First-principles data

At the DD-r²SCANH with spin-orbit coupling level, stannite copper zinc silicon sulfide (space group No. 121) shows a DD-r2SCANH minimum direct gap minus fundamental gap of 0.00 eV. At the DD-r²SCANH with spin-orbit coupling level, defect chalcopyrite zinc gallium telluride (space group No. 82) shows a DD-r2SCANH minimum direct gap minus fundamental gap of 0.21 eV. According to DD-r²SCANH with spin-orbit coupling, orthorhombic BiGaO$_{3}$ (space group No. 54) has a DD-r2SCANH minimum direct gap minus fundamental gap of 0.06 eV. At the DD-r²SCANH level, orthorhombic P$_{4}$S$_{3}$ (phosphorus sesquisulfide) (space group No. 62) shows a DD-r2SCANH minimum direct gap minus fundamental gap of 0.05 eV.